Calculations on tetragonal MgCdZn2S4 (space group #121) (+1.5% uniaxial strain along [110], other dimensions held) with PET-OMAD-S+D3(BJ) (machine-learned potential) yield a ΔE vs. the undeformed cell of 1.592 meV atom⁻¹ and a uniaxial stress (tension positive) of 1.613 GPa.
Calculations on orthorhombic LaIBr2 (space group #36) (+2% uniaxial strain along [100]) with r2SCAN+D3(BJ) yield a calculated E_gap of 3.02 eV.
Calculations on tetragonal ScZnIn2 (space group #123) with optB86b-vdW yield an atomic volume of 20.2 Å^3/atom.
Calculations on trigonal Cu4SSeTe2 (space group #156) (+1% biaxial strain in the (10-10) plane) with PBEsol+DMFT yield a largest screened d-shell local moment in the paramagnetic phase of 0.027 μ_B, a largest equal-time local magnetic moment of any d shell of 0.475 μ_B and a m*/m_band of 1.015.
With DFT-LDA, we obtain for rhombohedral BaCaCuAl (space group #160) a calculated E_gap of 0.00 eV.
With DFT-LDA, we obtain for trigonal TiSi2S6 (space group #162) an E_f of -0.85 eV/atom.
With r2SCAN meta-GGA, we obtain for orthorhombic ZrNbWPd (space group #71) an atomic volume of 17.3 Å^3/atom.
With DFT (PBEsol), we obtain for orthorhombic RbCa2Cl5 (space group #71) (+1.2% shear strain between [010] and [100]) (remark: without LO-TO splitting) an ω_max(Γ) of 253 cm^-1.
Calculations on Ba2Pt (space group R-3m) with DFT (PBEsol) yield an electron-phonon resistivity at 300 K of 22.9 μΩ·cm.
With PET-OMat-S (machine-learned potential), we obtain for tetragonal TaMo5Pt2 (space group #115) a bulk modulus of 240 GPa.
With PBEsol+SOC, we obtain for triclinic MoN2F4 (space group #2) (at 2 GPa) a maximum site-projected spin moment of 1.701 μ_B and a maximum absolute local orbital moment of 0.167 μ_B.
With r2SCAN meta-GGA, we obtain for orthorhombic ZrGeO4 (space group #65) (-1.5% biaxial strain in the (001) plane) an ε(0) of 22.7.
Calculations on tetragonal HfCo2Si2 (space group #139) with DFT (PBEsol) yield an atomic volume of 13.0 Å^3/atom.
With rVV10, we obtain for tetragonal ZnMoO4 (space group #88) an E_f of -1.90 eV/atom. Experimentally, ZnMoO4 (P-1) has a formation enthalpy of -1139.7 kJ/mol.
With r2SCAN meta-GGA, we obtain for tetragonal HfTaZnGa (space group #119) a DOS near EF (about ±0.2 eV) of 0.500 states/eV per atom and an average band velocity magnitude at EF of 5.141 10⁵ m/s.
With r2SCAN+D4, we obtain for orthorhombic MgCu2O4 (space group #53) (remark: doubtful: it includes the strain energy of another functional's geometry) an E_f of -1.28 eV/atom.
Calculations on Cu2CdSnSTe3 (space group Cm) (at 2 GPa) with HISS+SOC yield a calculated E_gap of 1.10 eV.
Calculations on tetragonal Mg4Al (space group #87) with PET-MAD-S 1.6 (machine-learned potential) (remark: without LO-TO splitting) yield an ω_max(Γ) of 265 cm^-1.
With r2SCAN meta-GGA, we obtain for NaCl-type ScSe (-2% biaxial strain in the (001) plane) a DOS near EF (about ±0.2 eV) of 0.572 states/eV per atom, an average band velocity magnitude at EF of 6.837 10⁵ m/s, a ΔE vs. the undeformed cell of 12.85 meV atom⁻¹ and an average in-plane stress (σxx + σyy)/2 (tensile > 0) of -5.339 GPa.
Calculations on orthorhombic CaCu2O3 (space group #65) with HSE12 yield an atomic volume of 11.9 Å^3/atom.
Calculations on monoclinic Ag2CdGeSe2Te2 (space group #5) with PET-MAD-S 1.6 (machine-learned potential) (remark: without LO-TO splitting) yield an ω_max(Γ) of 245 cm^-1.
Calculations on orthorhombic Al2BAs3 (space group #44) (+0.5% biaxial strain in the (100) plane) with HSE06 hybrid DFT yield an atomic volume of 19.6 Å^3/atom.
Calculations on Cd2Mg3S3Se2 (space group Imm2) with DFT (PBEsol) (remark: without LO-TO splitting) yield an ω_max(Γ) of 365 cm^-1.
Calculations on cubic Y3AlN (space group #221) with DFT (PBEsol) yield a Poisson's ratio νH in the Hill approximation of 0.200, a polycrystalline longitudinal elastic wave velocity vl of 6.265 km/s, a vt (polycrystal) of 3.838 km/s and an elastic Debye temperature θD of 456.6 K.